- Ca4AsSbO in I4mm: DFT-PBEsol (remark: without LO-TO splitting) highest-frequency Γ mode without LO–TO splitting 380 cm^-1
- AlGaS3 in Cc: BEEF-vdW formation energy -0.95 eV/atom